bare Ru(0001) following chlorine adsorption, 5.3 × 10¹⁴ cm⁻² Cl added, reaction Cl(g) → Cl(surface), 0.76 nm² cell
functional: RPBE//r2SCAN+rVV10
remark: r2SCAN+rVV10 missed its lab check
avg. reaction energy, zero to current coverage: -3.34 eV

HCl/InP(110) (2.0 molecules nm⁻² adsorbed on the clean surface), reaction HCl(g) → HCl(surface, split or whole), 1.47 nm² cell
functional: r2SCAN+rVV10
remark: this method missed its lab check on metals
avg. reaction energy, zero to current coverage: -1.66 eV
mean differential reaction energy over the coverage step from 0.7 per nm² to this coverage: -1.72 eV

bare Al(110) following fluorine adsorption, 26.7 × 10¹⁴ cm⁻² F added, reaction HF(g) → F(surface) + 1/2 H2(g), 0.90 nm² cell
functional: r2SCAN+rVV10
remark: this method missed its lab check; a rebuilt layer, which a real surface needn't reach
avg. reaction energy, zero to current coverage: -2.16 eV

initially bare monoclinic HfO2(-111), after adsorbing 0.8 HCl per nm², reaction HCl(g) → HCl(surface, split or whole), 1.31 nm² cell
functional: rev-vdW-DF2//r2SCAN+rVV10
remark: not checked against measurements
avg. reaction energy, zero to current coverage: -1.92 eV

bare W(110) following fluorine adsorption, 14.2 × 10¹⁴ cm⁻² F added, reaction HF(g) → F(surface) + 1/2 H2(g), 0.85 nm² cell
functional: RPBE//r2SCAN+rVV10
remark: r2SCAN+rVV10 missed its lab check
avg. reaction energy, zero to current coverage: -0.72 eV

fluorinated m-ZrO2(001), with 7.5 bridging F per nm², after adsorbing 3.7 HF per nm², reaction HF(g) → HF(surface, split or whole), 1.07 nm² cell
functional: r2SCAN+rVV10
remark: not checked against measurements
avg. reaction energy, zero to current coverage: -1.58 eV
mean differential reaction energy over the coverage step from 1.9 per nm² to this coverage: -1.54 eV

bare Ir(111) following sulfur adsorption, 7.9 × 10¹⁴ cm⁻² S added, reaction 1/2 S2(g) → S(surface), 0.76 nm² cell
functional: RPBE//r2SCAN+rVV10
remark: r2SCAN+rVV10 missed its lab check
avg. reaction energy, zero to current coverage: -1.82 eV
mean differential reaction energy over the coverage step from 5.2 per nm² to this coverage: -0.57 eV

α-quartz SiO2(0001) with a geminal silanol density of 9.7 nm⁻², after 9.7 nm⁻² of surface OH was swapped for Cl, reaction OH(surface) + 1/2 Cl2(g) → Cl(surface) + 1/2 O2(g) + 1/2 H2(g), 1.44 nm² cell
functional: r2SCAN+rVV10
remark: not checked against measurements; a rebuilt layer, which a real surface needn't reach
avg. reaction energy, zero to current coverage: 2.08 eV